Simulation summary

Lu6O12Ta in R-3 by DFT (PBEsol) → DOS within ~0.4 eV of EF 0.486 states/eV per atom
Cu3Fe6PdRu2 in P4/mmm, on the lattice of Fe6Cu3PdNi2 by r2SCAN meta-GGA → DOS within ~0.4 eV of EF 0.728 states/eV per atom, spin polarisation in the vicinity of the Fermi level -34.41 %, largest on-site spin moment 3.064 μ_B
C7Mo3Si4 in R3m, at 7.5 GPa by DFT (PBEsol) → DOS within ~0.4 eV of EF 0.352 states/eV per atom
Al2In4N3Sb3 in P3m1, at 1.5 GPa by SCAN → DOS within ~0.4 eV of EF 0.335 states/eV per atom
Mg4Zr4Pd7Pt in Cm by optPBE-vdW → DOS within ~0.4 eV of EF 0.620 states/eV per atom
Fe2MgPd9 in I4/mmm by WC → DOS within ~0.4 eV of EF 0.905 states/eV per atom, spin polarisation in the vicinity of the Fermi level -23.38 %, largest on-site spin moment 3.293 μ_B
PtS10W4 in C2/m by r²SCAN+rVV10 → DOS within ~0.4 eV of EF 0.252 states/eV per atom
GaNiSe2 in Amm2 by DFT (PBEsol) → DOS within ~0.4 eV of EF 0.552 states/eV per atom, ΔE vs. I-42d order 11.89 meV/atom
AlMo in C2/m by SCAN+rVV10 → DOS within ~0.4 eV of EF 0.559 states/eV per atom
CuO3V in Im-3 by BEEF-vdW → DOS within ~0.4 eV of EF 0.532 states/eV per atom
BiNb2Te3 in P-3m1 by DFT-LDA → DOS within ~0.4 eV of EF 0.867 states/eV per atom
AsPSi2 in Amm2, on the lattice of Ge2AsP by r2SCAN meta-GGA → DOS within ~0.4 eV of EF 0.207 states/eV per atom
MoS4V in C2/m by r²SCAN+D3(BJ) → DOS within ~0.4 eV of EF 0.505 states/eV per atom
C2SiTaTi3 in Cmcm by HSE06 hybrid DFT → DOS within ~0.4 eV of EF 0.290 states/eV per atom
Ag2AuCu5In6Sn2 in Fmm2 by BEEF-vdW (remark: doubtful) → DOS within ~0.4 eV of EF 0.311 states/eV per atom
Be5Fe in F-43m, spins alternating (001) planes by mTASK → DOS within ~0.4 eV of EF 0.339 states/eV per atom, largest on-site spin moment 2.514 μ_B
Ga5AlN3As3 in P3m1 by r2SCAN meta-GGA → DOS within ~0.4 eV of EF 0.094 states/eV per atom
C6HfMo2Ta4Zr in Pm, -1.5% biaxial strain in the (010) plane by r2SCAN meta-GGA → DOS within ~0.4 eV of EF 0.258 states/eV per atom, E(ε) − E(0) 10.15 meV/atom, mean in-plane normal stress in the tension-positive convention -8.827 GPa
CaNi2Pd2Pb6 in Amm2 by r²SCAN+rVV10 → DOS within ~0.4 eV of EF 0.511 states/eV per atom
Ba3Mn2FeO9 in P3m1, +1.5% biaxial strain in the (0001) plane by r2SCAN meta-GGA → DOS within ~0.4 eV of EF 0.479 states/eV per atom, spin polarisation in the vicinity of the Fermi level 30.19 %, largest on-site spin moment 3.609 μ_B, mean in-plane normal stress in the tension-positive convention 4.451 GPa
BaCuF2O2Sr in Cmcm by r²SCAN-L → DOS within ~0.4 eV of EF 0.135 states/eV per atom
La3O6Sc2Y in C2/m, +0.5% uniaxial strain along [001] by r2SCAN meta-GGA → DOS within ~0.4 eV of EF 0.329 states/eV per atom, E(ε) − E(0) 0.212 meV/atom, applied uniaxial stress (σ > 0 for tension) 0.704 GPa
C8MoNbSi2Ti4 in Pm by r2SCAN meta-GGA → DOS within ~0.4 eV of EF 0.336 states/eV per atom
BaO6SrTaZr in P4/nmm, +2.25% shear strain between [001] and [110] by r2SCAN meta-GGA → DOS within ~0.4 eV of EF 0.197 states/eV per atom, E(ε) − E(0) 1.608 meV/atom, stress in shear 1.608 GPa